Computed values

Within PBEsol, BeZn4Se3Te2 (Imm2) is found to have a transverse acoustic velocity vT in polycrystalline form of 2.321 km s⁻¹ and a Debye temperature from elastic constants of 269.9 K.